Computed values

With DFT-PBEsol, we obtain for PbZnSe₂ (space group P3m1) a m_e* of 0.35 mₑ.

With DFT-PBE, we obtain for Cd₂SeSO₈ (space group Amm2) ((001) in-plane biaxial strain of +1.6%) a m_e* of 0.41 mₑ.

Calculations on In₂GaAlN₄ (space group Cm) with r²SCAN+D3(BJ) yield a m_e* of 0.14 mₑ.

With DFT-PBEsol, we obtain for BST50 (space group Pm) (pressure: 6 GPa) (remark: doubtful: the cell may not be fully relaxed) a m_e* of 0.58 mₑ.